Compound & Symmetry & Theory & Result \\
\hline
Br4I2PdTl2 & C2/m, monoclinic & r2SCAN+rVV10 & hole mass 11° off the ab-plane normal 0.99 m_e; m*h,b 1.3 m_e; hole band mass in a direction inclined at 11° to [100] 2.0 m_e \\
LaO9V3 & C2221, orthorhombic & r²SCAN & hole eff. mass (a direction) 2.0 m_e; m*h,b 2.7 m_e \\
BaLaNpO6 & P-31c, trigonal & r²SCAN & m* of holes parallel to the (001) plane 3.6 m_e; effective hole mass along the crystallographic c axis 2.1 m_e \\
B2H8KNa & R-3m, rhombohedral & r²SCAN & m* of holes parallel to the (001) plane 4.2 m_e; effective hole mass along the crystallographic c axis 11 m_e \\
BaNb2O6 & P-31m & r²SCAN & m* of holes parallel to the (001) plane 1.2 m_e; effective hole mass along the crystallographic c axis 1.5 m_e \\
Tl3CrNp2S6 & C2/m & r²SCAN & hole eff. mass (a direction) 1.7 m_e; m*h,b 6.9 m_e \\
B2MgO6Sr2 & R-3m, rhombohedral & r²SCAN & m* of holes parallel to the (001) plane 0.91 m_e; effective hole mass along the crystallographic c axis 5.6 m_e \\
AsHg & R-3m, rhombohedral & r2SCAN+rVV10 & m* of holes parallel to the (001) plane 4.0 m_e; effective hole mass along the crystallographic c axis 0.082 m_e \\